First-principles data

HSE06 hybrid DFT gives the scandium molybdenum tungsten nitride Sc4MoWN8 (F222) a formation energy of -1.17 eV/atom.

r2SCAN meta-GGA predicts that the hafnium vanadium carbide Hf2VC2 (R-3m) has a resistivity times mean free path, ρλ (along c) of 16.62 10⁻¹⁶ Ω m².